First-principles data

* Cu at the Σ19 (331)[1-10] symmetric tilt grain boundary in fcc Al, most stable site, one solute atom per 0.87 nm²: DFT-r2SCAN solute-to-nearest-Al distance for the Cu solute 2.36 Å, Bader charge on the Cu solute atom -2.47 e, volume of the Voronoi polyhedron around the Cu solute 13.9 Å³
* Cu substituting for Sc at the coincidence interface of Al3Sc(111) with Ta-terminated WC-type TaN(0001), most stable site, one solute atom per 0.87 nm², matched at 1:4 surface cells, rotated by 0°, TaN strained by -1.6% and -1.6%: DFT-r2SCAN (remark: an idealized interface, with no sites tried inside the TaN) solute-to-nearest-Al distance for the Cu solute 2.82 Å, solute-to-nearest-Ta distance for the Cu solute 2.90 Å, solute-to-nearest-N distance for the Cu solute 3.87 Å, Bader charge on the Cu solute atom -0.51 e, volume of the Voronoi polyhedron around the Cu solute 16.5 Å³